First-principles data

| formula | space group | system | method | remark | result |
|---|---|---|---|---|---|
| ReB2-type RuB2 | P63/mmc | (10-10) surface, 7.5 Å film | WC | - | work function 4.96 eV |
| H4INaO2 | No. 2 | Te_I, 1 in 6 | MS0 | - | computed widest gap near the Fermi level 2.621 eV; computed gap between filled and empty levels 0.841 eV |
| AsB3In3P5 | No. 156 | Al_In (site 2 of 3), 1 in 9 | HSE06 hybrid DFT | doubtful: it includes the strain energy of another functional's geometry | substitution energy -1.51 eV |
| Bi2S2Te | No. 166 | two-dimensional crystal, 1 layer | rVV10 | - | electron affinity 5.21 eV |
| Mg2Pd8Pt3 | No. 2 | neutral V_Pd (next to 2 Mg, 8 Pd and 2 Pt), 26-atom cell, from the pure elements | r2SCAN meta-GGA | - | formation energy 1.18 eV |
| beta-LaS3Yb | - | Ba_La, 1 in 6 | HSE06 hybrid DFT | - | density of states within about 0.4 eV of the Fermi level 0.552 states/eV per atom |
| CaPPt3 | No. 107 | - | r2SCAN+SOC | - | density of states within about 0.2 eV of the Fermi level 0.553 states/eV per atom |
| Ba2Bi2Se5 | P-3m1 | neutral Se vacancy (next to 3 Bi), 36-atom cell | rVV10 | - | computed gap between filled and empty levels 0.193 eV |
| (100) Sn2SrTe3 surface | No. 71 | 9.1 Å film | HSE06 hybrid DFT | - | surface energy 0.23 J/m² |
| AlAu2CuTe4 | No. 121 | Zn_Cu, 1 in 4 | PBEsol+D3 | - | density of states within about 0.4 eV of the Fermi level 0.486 states/eV per atom |
| Br3NbTe | No. 13 | - | DSH | - | computed widest gap near the Fermi level 2.084 eV; computed gap between filled and empty levels 2.084 eV |
| CuTeY2 | No. 11 | Co_Cu, 1 in 8 | DFT (PBEsol) | - | density of states within about 0.4 eV of the Fermi level 0.712 states/eV per atom |
| tetragonal O3SrTi | - | H_O (6-fold site), 1 in 24 | HISS | doubtful | net spin moment of the cell 0.500 μB; largest spin moment on one atom 0.056 μB |
| (110) ordered BaSe0.5Te0.5 surface | No. 123 | 16.9 Å film | DFT (PBEsol) | - | ionization potential 4.37 eV |
| (11-20) Cd2S2Se3Zn3 surface | No. 160 | 6.0 Å film | r2SCAN meta-GGA | - | ionization potential 6.00 eV |
| Cu4Pt3 | No. 146 | neutral B_i, 28-atom cell, Pt-rich | mBEEF | doubtful: it includes the strain energy of another functional's geometry | formation energy 0.23 eV |
| NbO4W | No. 109 | neutral V_Nb, 36-atom cell, from the pure elements | DFT (PBEsol) | - | formation energy 3.37 eV |
| (10-11) As2CoO6 surface | No. 162 | 9.1 Å film | EV93 | not the ground state | net magnetic moment 0.33 μB per atom |
| Ta3W3B4 | C2 | neutral B vacancy (site 2 of 3), 30-atom cell, from the pure elements | DFT (PBEsol) | - | formation energy 2.22 eV |
| Ir2NbTiY | No. 119 | Ni_Ir, 1 in 10 | HSE06 hybrid DFT | doubtful: it includes the strain energy of another functional's geometry | substitution energy 1.72 eV |
| Se3Te4Y8Zn | No. 166 | neutral Te_Y (next to 3 Se and 3 Te), 32-atom cell, from the pure elements | r2SCAN+SOC | doubtful: it includes the strain energy of another functional's geometry | formation energy 2.17 eV |
| Ag2S6SbV3 | No. 157 | P_S (3-fold site), 1 in 18 | HSE06 hybrid DFT | - | density of states within about 0.4 eV of the Fermi level 0.394 states/eV per atom |
| Ag4LaSn | No. 216 | neutral V_Sn, 24-atom cell | r2SCAN meta-GGA | - | density of states within about 0.4 eV of the Fermi level 0.211 states/eV per atom |
| Na3PuO4 | Fmmm | W substituting for Pu, 1 in 4 | r2SCAN meta-GGA | - | net spin moment of the cell 10 μB; largest spin moment on one atom 3.880 μB |